| Crystal | Space group | System | Method | Remark | d_min(O–Al), q = 0 [Å] | Distance of the O atom from the lattice site, charge 0 [Å] | d_min(O–Al), q = -1 [Å] | Distance of the O atom from the lattice site, charge -1 [Å] |
|---|---|---|---|---|---|---|---|---|
| ordered Ga₀.₂₅Al₀.₇₅P | P-43m, cubic | O_P, an ordered alloy | DFT (r2SCAN) | this charge state isn't settled | 1.90 | 0.64 | 1.85 | 0.84 |